Computed values

Q: What does r2SCAN+D3(BJ) give for ordered AlAs0.8Sb0.2 (space group Imm2)?
A: The volume is 23.8 Å³/atom.

Q: What does HISS give for Na3TaS4 (sodium tetrathiotantalate) (space group I-42m)?
A: The volume is 28.2 Å³/atom.